## hexagonal lanthanum(III) oxide [P3̄m1, no. 164], Hᵢ–Hᵢ pair, charge -1, spin 1/2, about C2 symmetry, nucleus: La with 7 O at 2.35 to 2.76 Å, 4.81 Å from the atom with the most spin, mean of 2 alike
hybrid DFT (HSE06) results
remark: this charge is never the stable one; the isotropic part lacks core polarization
¹³⁹La isotropic hyperfine coupling constant: 21.3 MHz
anisotropic ¹³⁹La hyperfine coupling constant b (A∥ = a + 2b): 3.35 MHz